Compound & Case & Functional & Remark & Result \\
\hline
bare amorphous HfO$_2$ surface & reaction [C6H5N]H* + Ru(EtCp)2 → [C6H5N]Ru(EtCp)* + EtCpH (Ru(EtCp)2 = bis(ethylcyclopentadienyl)ruthenium) at a full inhibitor layer of aniline (bound by aniline → C6H6N* + H*; 1.7 per nm²), 1.19 nm² cell & ωB97M-V//r2SCAN+rVV10 & not checked against measurements; one patch of a glass that a learned potential made & E$_{TS}$ − E(separated reactants) 2.76 eV; final-state energy with products adsorbed, relative to reactants at infinite separation 1.68 eV; reaction energy from the separated reactants to the separated products 2.30 eV \\
bare W(110) & reaction LaCp3 → C15H14La* + H* (by C-H scission; LaCp3 = tris(cyclopentadienyl)lanthanum) at a full inhibitor layer of aniline (bound by aniline → C6H6N* + ½ H2; 2.7 per nm²), less one molecule per cell,, 1.48 nm² cell & optB88-vdW//r2SCAN+rVV10 & not checked against measurements & E$_{TS}$ − E(separated reactants) -1.24 eV; energy barrier with respect to the adsorbed state 0.36 eV; ΔE$_{TS}$, inhibited minus uninhibited surface, each at its best site 1.47 eV; final-state energy with products adsorbed, relative to reactants at infinite separation -2.23 eV \\
bare TiN(100) & reaction Ru(tmm)(CO)3 → Ru(tmm)(CO)2* + CO* (Ru(tmm)(CO)3 = tricarbonyl(trimethylenemethane)ruthenium) at a full inhibitor layer of methanesulfonic acid (bound by MeSO3H → CH3SO3* + ½ H2; 5.6 per nm²), less one molecule per cell,, 1.78 nm² cell & rev-vdW-DF2//r2SCAN+rVV10 & not checked against measurements; its electronic state is in doubt & E$_{TS}$ − E(separated reactants) 1.24 eV; energy barrier with respect to the adsorbed state 1.90 eV; ΔE$_{TS}$, inhibited minus uninhibited surface, each at its best site 1.54 eV; final-state energy with products adsorbed, relative to reactants at infinite separation 0.35 eV \\
pristine Ru(0001) & reaction Ru(EtCp)2 → C14H17Ru* + H* (by C-H scission; Ru(EtCp)2 = bis(ethylcyclopentadienyl)ruthenium) at a full inhibitor layer of phenol (bound by phenol → C6H5O* + ½ H2; 2.5 per nm²), 1.57 nm² cell & optB88-vdW//r2SCAN+rVV10 & not checked against measurements; the inhibitors move aside, over an unknown barrier & E$_{TS}$ − E(separated reactants) 1.33 eV; energy barrier with respect to the adsorbed state 2.44 eV; ΔE$_{TS}$, inhibited minus uninhibited surface, each at its best site 3.00 eV; final-state energy with products adsorbed, relative to reactants at infinite separation 0.63 eV \\